Computed values

UAu2Sn in R-3m, aluminum atom occupying a tin lattice site, substitution level 1/8
functional: DFT (r2SCAN)
remark: doubtful: it includes the strain energy of another functional's geometry
substitutional energy: -1.97 eV

Hf2Ge in I4/mcm, gold atom occupying a hafnium lattice site, substitution level 1/16
functional: PET-OMat-S (machine-learned potential)
substitutional energy: 1.76 eV

Mg2HfCu9 in R-3m, platinum atom occupying a copper lattice site (site 1 of 3), substitution level 1/36
functional: DFT (r2SCAN)
remark: doubtful: it includes the strain energy of another functional's geometry
substitutional energy: -1.20 eV

Li2CuRhO4 in P2/m, aluminum atom occupying a copper lattice site, substitution level 1/4
functional: r2SCAN-L
remark: doubtful: it includes the strain energy of another functional's geometry
substitutional energy: -6.03 eV

Pt2Si in P31m, vanadium atom occupying a platinum lattice site (4-fold site), substitution level 1/18
functional: DFT (r2SCAN)
remark: doubtful: a reported test of magnetic order or of stability may not show what is said of it
substitutional energy: 0.75 eV

Ta4Ir5 in I4/mmm, palladium atom occupying an iridium lattice site (next to 6 Ir and 6 Ta), substitution level 1/15
functional: hybrid DFT (HSE06)
substitutional energy: 1.03 eV

chalcopyrite CdGeAs2 in I-42d, Sb substituting for Ge, 1 in 10
functional: hybrid DFT (HSE06)
substitutional energy: 1.07 eV

YZr2Zn9 in C2/m, hafnium atom occupying a zirconium lattice site, substitution level 1/6
functional: BLYP
remark: doubtful: it includes the strain energy of another functional's geometry
substitutional energy: 0.25 eV

ordered Ge0.4Si0.6 in I-4m2, arsenic atom occupying a silicon lattice site (site 2 of 3), substitution level 1/18
functional: DFT (PBEsol)
substitutional energy: 0.53 eV

MgV2O4 in Imma, aluminum atom occupying a magnesium lattice site, substitution level 1/4
functional: BEEF-vdW
remark: doubtful: it includes the strain energy of another functional's geometry
substitutional energy: 0.21 eV

tetragonal scheelite BiVO4 in I41/a, platinum atom occupying a vanadium lattice site, substitution level 1/4
functional: hybrid DFT (HSE06)
remark: doubtful: it includes the strain energy of another functional's geometry
substitutional energy: 11.08 eV

rhombohedral BiFeO3 in R3c, gallium atom occupying an iron lattice site, substitution level 1/8
functional: r2SCAN+rVV10
substitutional energy: -0.79 eV